Computed values

Q: What does r²SCAN+rVV10 give for the Mo$_{5}$Si$_{3}$(100)/LaBi(100) interface?
A: The separation work is 2.19 J/m^2, the minimum atom–atom distance between film and substrate is 2.76 Å and the work function of Mo$_{5}$Si$_{3}$ minus that of LaBi is 0.40 eV.

Task: estimate the r²SCAN+rVV10 with HSE06 band edges result for Pa-3 SrN2O6(100) on Fm-3m CaO(100).
Answer: VBO (SrN$_{2}$O$_{6}$ − CaO) -3.97 eV and CBO (SrN$_{2}$O$_{6}$ − CaO) -3.50 eV